| formula | space group | case | theory | DOS within ~0.2 eV of E_F [states/eV per atom] | Fermi-surface average of v_F [10⁵ m/s] | E_strained − E_unstrained [meV per atom] | mean in-plane normal stress in the tension-positive convention [GPa] |
|---|---|---|---|---|---|---|---|
| MoNbCSi | R3m | -3.6% biaxial strain in the (11-20) plane, other dimensions held | r2SCAN | 0.717 | 3.940 | 56.25 | -20.17 |